Calculated properties

MACE-MPA-0+D3(BJ) (machine-learned potential) predicts that a neutral Te vacancy (site 5 of 5) in Zn8Se3Te5 in Cm (32-atom cell, from the pure elements) has a defect formation enthalpy ΔHf of 3.23 eV.
r²SCAN+D3(BJ) gives the RuLaSbO6(11-20) surface in P312 (7.9 Å slab) (remark: doubtful: it includes the strain energy of another functional's geometry) a surface energy of 1.47 J/m².
OFR2 gives VSbRh6 in P4/mmm a density of electronic states g(E) within roughly 0.4 eV on either side of the Fermi level of 0.719 states/eV per atom.
DFT (r2SCAN) predicts that the Al5Mn2V(1 0 0) surface in I4/mmm (3.8 Å slab) has a total magnetic moment per atom of 1.03 μB/atom.
mBJ gives BiY2SbO6 in R3 an electron effective mass of 0.77 m₀.
DFT (PBEsol) predicts that tin at the aluminum position (Sn_Al) (site 3 of 3) in Al5Ag4Ca2 in Fmmm (on 1 of 15 sublattice sites) has a substitutional energy of 0.16 eV.
DFT (PBEsol) predicts that the In3Pd2(1 0 0) surface in P4/mbm (3.6 Å slab) has a surface energy of 1.07 J/m².
DFT (PBEsol) gives Zr5C4N in Immm a density of electronic states g(E) within roughly 0.4 eV on either side of the Fermi level of 0.181 states/eV per atom.
PBEsol+DMFT gives the NiCo3Ir(11-20) surface in R3m (3.8 Å slab) a highest long-lived on-site d-electron moment in the paramagnetic (PM) phase of 1.425 Bohr magnetons, a max. d-shell μ_inst of 1.823 Bohr magnetons and a quasi-particle mass in units of the bare band mass of 3.074.
hybrid DFT (HSE06) gives hafnium at the tantalum position (Hf_Ta) (site 2 of 2) in MoWTa2N4 in P2/m (on 1 of 8 sublattice sites) a density of electronic states g(E) within roughly 0.4 eV on either side of the Fermi level of 0.294 states/eV per atom.
hybrid DFT (HSE06) predicts that the Sn2In3Ca3(1 1 0) surface in Cmcm (8.7 Å slab) (remark: doubtful: it includes the strain energy of another functional's geometry) has a surface energy of 0.72 J/m².
BEEF-vdW gives the AuBa2O2I(11-20) surface in R-3m (8.7 Å slab) a surface energy of 0.42 J/m².